When Ni2PtSi [No. 140] is calculated with PBE, the volume is 12.3 Å³ per atom. When ZnThTeO6 [No. 149] is calculated with HSE06, the volume is 13.1 Å³ per atom. When NbSCl2 [No. 5] is calculated with r2SCAN+rVV10, the volume is 23.3 Å³ per atom. We ran PBEsol on LiBS2 [No. 122] and found that its volume is 14.5 Å³ per atom.